Compound; Case; Method; Remark; Energy change on moving the defect from bulk NiSi2 to the boundary (negative if energetically favourable) [eV]
diffusion of the pair of substitutional Sb and a vacancy on Si sites along the Σ3 (111)[1-10] symmetric tilt grain boundary in fluorite NiSi2; -; RPBE; not checked against measurements; -0.41
diffusion of the Si vacancy along the coincidence interface of Si-terminated NiSi2(111) with N-terminated TiN(111); 7:12 lattice match, 10.9° rotation, strains of -2.8% and -2.8% in TiN; r²SCAN; "this method missed its lab check; an idealized interface"; 0.02